Computed values

compound & case & theory & remark & shortest bond from adsorbate Si to surface Nb [Å] & shortest bond from adsorbate Si to surface Si [Å] & shortest bond from adsorbate H to surface Nb [Å] & longest Si-H bond length within the adsorbate [Å] \\
\hline
SiH$_4$ on Si-terminated NbSi$_2$(10$\bar{1}$2) with a preadsorbed CH$_3$ density of 7.8 × 10¹⁴ cm⁻² & periodic surface cell of 1.53 square nanometres & rev-vdW-DF2 & the surface itself rearranges; the layer rearranges into a higher form than its reference, and a lower one may exist; may include a further rebuilding of the surface & 2.59 & 2.72 & 1.87 & 1.79 \\